Calculated properties

Formula & Symmetry & Case & Theory & Longitudinal sound velocity [km s⁻¹] \\
\hline
NaAsTe$_2$ & R$\bar{3}$m & temperature: 600, carriers: holes, doping: 19 & derived from strained cells' stresses (r2SCAN+rVV10) & 3.6 \\